Calculated properties

compound  symmetry  case  theory  remark  result
SrIrPdGa2  P4/nmm  (100) surface, 4.3 Å film  r2SCAN meta-GGA  -  calculated energy band gap 0.00 eV
monoclinic Sr2Ir2Si(010)  C2/c, No. 15  9.2 Å film  r2SCAN meta-GGA  -  mean density of states in a window of roughly ±0.2 eV centred on E_F 0.601 states/eV per atom
cubic Y3ZrO  Pm-3m, No. 221  neutral oxygen vacancy, 40-atom cell  HSEsol  -  mean density of states in a window of roughly ±0.4 eV centred on E_F 1.015 states/eV per atom
monoclinic Au6Cu5In(001)  P2/m, No. 10  19.9 Å film  r2SCAN meta-GGA  -  calculated energy band gap 0.00 eV
orthorhombic BaIr2Sn2  Cmme, No. 67  gallium dopant on a tin site (4-fold site), 1 in 12  AM05  doubtful: it includes the strain energy of another functional's geometry  substitution energy 0.08 eV
tetragonal La2InSi2  P4/mbm, No. 127  neutral lanthanum-on-indium antisite, 30-atom cell  r2SCAN meta-GGA  -  mean outward NN displacement Δr around the defect -0.047 angstrom; largest displacement magnitude among host-lattice atoms 0.182 angstrom
orthorhombic Ti3W(001)  Cmcm, No. 63  4.4 Å film  DFT (PBEsol)  -  mean density of states in a window of roughly ±0.2 eV centred on E_F 1.582 states/eV per atom
Fe5O8  C2/m  (100) surface, 9.5 Å film  DFT (PBEsol)  -  net spin moment 1.07 Bohr magnetons per atom
cubic Cs2KRhCl6(110)  Fm-3m, No. 225  11.2 Å film  r2SCAN meta-GGA  -  calculated direct band gap 1.585 eV
monoclinic Sn2GeSi  Pm, No. 6  -  DFT-LDA  -  mean density of states in a window of roughly ±0.2 eV centred on E_F 0.079 states/eV per atom
rhombohedral BaPd2Al  R-3m, No. 166  -  DFT (PBEsol)  -  mean density of states in a window of roughly ±0.4 eV centred on E_F 0.452 states/eV per atom
rhombohedral BaCaIrGa  R3m, No. 160  neutral calcium-on-barium antisite, 28-atom cell, from the pure elements  r2SCAN meta-GGA  -  formation energy -0.14 eV